At the r2SCAN level, interstitial Si near the interface of Si4O5N2 on Si(001) (1.2 Å into the Si from interface 1, bonded to 1 N + 1 O + 1 Si at charge +2, bonded to 1 N + 3 Si at charge 0) (remark: one site in one model; shallow levels aren't counted) shows a stable charge with the Fermi level at the VBM of Si of 2 e and a stable charge with the Fermi level at the CBM of Si of 0.00 e.